Simulation summary

planar-constrained hexagonal h-Al0.83Sc0.17N with 8.33% of the cations replaced by Lu, fully relaxed, single Al36Sc8Lu4N48 SQS / r²SCAN+rVV10 / average Bader charge of Al: 2.51 e / average Bader charge of Lu: 1.91 e / average Bader charge of Sc: 1.88 e / average Bader charge of N: -2.36 e
wz-AlN:Zn,W with 25% Zn and 8.33% W as percentages of all cation sites, fully relaxed, single Al32Zn12W4N48 SQS / r²SCAN+rVV10 / average Bader charge of Al: 2.50 e / average Bader charge of W: 2.47 e / average Bader charge of Zn: 1.10 e / average Bader charge of N: -2.15 e
Zr-doped wurtzite AlN with Zr on 6.25% of cation sites and charge-compensating vacancies on 2.08% of cation sites, (0001) film, in-plane biaxial strain 0%, a single quasi-random Al44Zr3N48 configuration / r²SCAN+rVV10 / average Bader charge of Al: 2.50 e / average Bader charge of Zr: 2.31 e / average Bader charge of N: -2.44 e
Zn-V codoped zincblende AlN with 4.17% and 2.08% of the cations replaced, respectively, fully relaxed, single Al45Zn2VN48 SQS / r²SCAN+rVV10 / average Bader charge of Al: 2.49 e / average Bader charge of V: 2.00 e / average Bader charge of Zn: 1.07 e / average Bader charge of N: -2.42 e
Ga-doped zinc-blende Al0.83Sc0.17N (16.7% of cations replaced), fully relaxed, single Al32Sc8Ga8N48 SQS / r²SCAN+rVV10 / average Bader charge of Al: 2.49 e / average Bader charge of Sc: 1.87 e / average Bader charge of Ga: 1.62 e / average Bader charge of N: -2.24 e
planar-constrained hexagonal h-Al0.75Sc0.25N with 8.33% of the cations replaced by Ga, lattice-matched in plane to wurtzite (0001), biaxially strained by +1%, one SQS supercell (Al32Sc12Ga4N48) / r²SCAN+rVV10 / average Bader charge of Al: 2.52 e / average Bader charge of Ga: 1.71 e / average Bader charge of Sc: 1.86 e / average Bader charge of N: -2.29 e
Al0.75Sc0.25N:O in the held-flat layered hexagonal structure, O on 12.5% of anion sites, compensating cation vacancies on 4.17% of cation sites, fully relaxed, single Al34Sc12N42O6 SQS / r²SCAN+rVV10 / average Bader charge of Al: 2.52 e / average Bader charge of Sc: 1.90 e / average Bader charge of N: -2.34 e / average Bader charge of O: -1.68 e
Nd-doped zinc-blende AlN (8.33% of cations replaced), fully relaxed, single Al44Nd4N48 SQS / r²SCAN+rVV10 / average Bader charge of Al: 2.49 e / average Bader charge of Nd: 1.82 e / average Bader charge of N: -2.43 e